First-principles data

- C_Si near the SiO2/Si3N4 interface, site with 1 N and 3 O neighbors in amorphous SiO2, 1.8 Å away from interface 2: TASK (remark: one site in one model; a metastable level in HSE06; includes a wider rearrangement of the stack; its depth differs with its charge; the same calculation in HSE06 missed its lab check) thermodynamic transition level ε(-1/-2) relative to the valence band maximum of amorphous Si3N4 1.76 eV